First-principles data

r2SCAN+rVV10 run on clean β-Si3N4(0001) surface, O atom (bonded to N, and to Si of the surface) of intact adsorbed N2O, adsorbed at an areal density of 0.67/nm² (remark: the surface is metastable, as it has a lower form) finished: oxygen–nitrogen bond length = 1.38 Å, adsorbate–surface O–Si bond length = 1.69 Å, z coordinate relative to the highest non-hydrogen atom of the slab without adsorbate = 1.2 Å